DFT results

## protactinium antimonide PaSb2 in P4/nmm, (100) facet, 6.4 Å slab
r²SCAN results
mean nearest-neighbor separation: 3.045 Å
slab thickness d between the centres of the outermost atoms: 4.503 Å
shortest interatomic distance: 2.982 Å

## titanium cobalt silicide TiCoSi in P-62m, (10-10) facet, 20.6 Å slab
PBEsol results
mean nearest-neighbor separation: 2.386 Å
slab thickness d between the centres of the outermost atoms: 19.55 Å
shortest interatomic distance: 2.270 Å

## lithium calcium silicide Li2CaSi in P4/mmm, (110) facet, 10.0 Å slab
PBE results
mean nearest-neighbor separation: 2.717 Å
slab thickness d between the centres of the outermost atoms: 8.632 Å
shortest interatomic distance: 2.363 Å

## L10 NiFe(110) surface in P4/mmm, 7.0 Å slab
PBEsol results
mean nearest-neighbor separation: 2.431 Å
slab thickness d between the centres of the outermost atoms: 5.216 Å
shortest interatomic distance: 2.420 Å